Calculated properties

We ran r²SCAN on Sc2Rh5SnGe2 (space group P4/mbm) and found that its reflectivity (450 nm) is 45 %, its reflectivity (550 nm) is 50 %, its reflectivity (633 nm) is 53 % and its reflectivity (650 nm) is 53 %.
We ran r²SCAN on Zr2Ru5ZnB2 (space group P4/mbm) and found that its reflectivity (450 nm) is 52 %, its reflectivity (550 nm) is 46 %, its reflectivity (633 nm) is 49 % and its reflectivity (650 nm) is 49 %.
When Ag3ScSb3Se8 (space group R-3m) is calculated with r²SCAN, the reflectivity (450 nm) is 55 %, the reflectivity (550 nm) is 50 %, the reflectivity (633 nm) is 47 % and the reflectivity (650 nm) is 47 %.
When HfTaMo14 (space group Cmmm) is calculated with r²SCAN, the reflectivity (450 nm) is 59 %, the reflectivity (550 nm) is 59 %, the reflectivity (633 nm) is 60 % and the reflectivity (650 nm) is 61 %.
We ran r²SCAN on Y3Ni2Rh7 (space group R-3m) and found that its reflectivity (450 nm) is 61 %, its reflectivity (550 nm) is 66 %, its reflectivity (633 nm) is 68 % and its reflectivity (650 nm) is 68 %.
When Rh5Ga2Ge (space group Pbam) is calculated with r²SCAN, the reflectivity (450 nm) is 59 %, the reflectivity (550 nm) is 62 %, the reflectivity (633 nm) is 61 % and the reflectivity (650 nm) is 61 %.
We ran r²SCAN on Zr8NbBi2 (space group C2/m) and found that its reflectivity (450 nm) is 52 %, its reflectivity (550 nm) is 54 %, its reflectivity (633 nm) is 58 % and its reflectivity (650 nm) is 58 %.
We ran r²SCAN on Sc3NiB7 (space group Cmcm) and found that its reflectivity (450 nm) is 40 %, its reflectivity (550 nm) is 41 %, its reflectivity (633 nm) is 41 % and its reflectivity (650 nm) is 41 %.
We ran r²SCAN on NiRh2Pd2 (space group P-3m1) and found that its reflectivity (450 nm) is 69 %, its reflectivity (550 nm) is 74 %, its reflectivity (633 nm) is 71 % and its reflectivity (650 nm) is 70 %.
We ran r²SCAN on Ba3Zn8In3 (space group Immm) and found that its reflectivity (450 nm) is 65 %, its reflectivity (550 nm) is 67 %, its reflectivity (633 nm) is 68 % and its reflectivity (650 nm) is 68 %.
We ran r²SCAN on Mg2Zn2In (space group P4/mbm) and found that its reflectivity (450 nm) is 75 %, its reflectivity (550 nm) is 64 %, its reflectivity (633 nm) is 87 % and its reflectivity (650 nm) is 87 %.
We ran r²SCAN on BaNbRhAs2 (space group I-4m2) and found that its reflectivity (450 nm) is 40 %, its reflectivity (550 nm) is 47 %, its reflectivity (633 nm) is 39 % and its reflectivity (650 nm) is 37 %.